Simulation summary

Formula; Space group; Case; Functional; Result
BeCl₂GeS₂; I4̄2d; temperature: 300; Boltzmann equation in r2SCAN; "average lattice thermal conductivity at 300 K (r2SCAN) 1.14 W/(m·K); smallest eigenvalue of the κL tensor at 300 K (r2SCAN-BTE) 1.07 W/(m·K); κL,max/κL,min at 300 K (r2SCAN, BTE) 1.21; mean fractional phonon linewidth at T = 300 K from r²SCAN Boltzmann transport calculations 1.30 %; proportion of κL due to wave-like phonon tunnelling at 300 K (Boltzmann equation, r2SCAN) 16.00 %"
Al₄Co₂O₉; P3̄c1; -; r2SCAN; formation energy -2.61 eV per atom
CaO₆Ta₃; Immm; -; r2SCAN; "minimum directional plasma frequency 1.08 eV; maximum plasma frequency over all directions 2.63 eV; plasma frequency along the a axis 1.62 eV; plasma frequency ωp along b 1.08 eV; plasma frequency ωp along c 2.63 eV; vF (rms) 2.42 10⁵ m/s"
Pb₂PoTe; Fd3̄m; temperature: 300, bands: hse06, carriers: holes, doping: 19; phonons at Γ and the response to a field (r2SCAN+rVV10); "static relative permittivity supplied to AMSET 429.5; effective polar phonon frequency in energy units 13 meV"